Calculated properties

Task: estimate the MACE-MPA-0+D3(BJ) (machine-learned potential) result for LaYO3 (C2/m) (remark: doubtful: the cell and its end members may not have kept one structure).
Answer: mixing enthalpy with respect to C2/m Y2O3 and C2/m La2O3 23.59 meV/atom

Task: estimate the HSE result for LaY3O6 (Cm).
Answer: mixing enthalpy with respect to C2/m Y2O3 and C2/m La2O3 18.87 meV/atom